First-principles data

* amorphous SiO2 with 4.1×10¹⁴ OH/cm², diethylzinc adsorbed on a full inhibitor layer of (dimethylamino)trimethylsilane (bound by SiMe3(NMe2) + H* → SiC3H9* + C2H7N; 2.8 per nm²), simulation cell cross-section 1.45 nm²: r2SCAN+rVV10 (remark: one patch of a glass that a learned potential made; the slab has a lower form) shortest distance from the molecule's Zn to an inhibitor's H 2.63 angstrom, h(Zn) of the precursor above the uppermost heavy atom of the unperturbed layer 0.4 angstrom, net QTAIM (Bader) charge of the adsorbed species 0.00 e